Simulation summary

Within PBEsol on HSE06 geometries, Mo on Zr's site in monoclinic ZrO2 (P21/c) (charge 0, spin 1, about C1 symmetry, nucleus: Zr with 7 O at 2.06 to 2.26 Å, 3.45 Å from the atom with the most spin) (remark: hardly checked against measurements for such a metal; the isotropic part is numerically unsure by about 3 MHz; the isotropic part lacks core polarization) is found to have a ⁹¹Zr isotropic hyperfine coupling constant of -5.67 MHz.

The Ga(Hf)-Va(O) complex in hafnium zirconate (HfZrO4) (No. 7) (polar orthorhombic phase, Hf and Zr in alternate (001) planes, charge -2, spin 1/2, on the O site with 2 Hf and 1 Zr at a mean 2.11 Å, about C1 symmetry, nucleus: Zr with 7 O at 2.04 to 2.25 Å, 3.52 Å from the atom with the most spin) was studied in DFT-HSE06 (remark: hardly checked against measurements for such a metal; much of the isotropic part may be the PAW potential's error; the isotropic part is numerically unsure by about 3 MHz; the orbital term is left out, and may be large; the isotropic part lacks core polarization), where its ⁹¹Zr isotropic hyperfine coupling constant equals -9.85 MHz.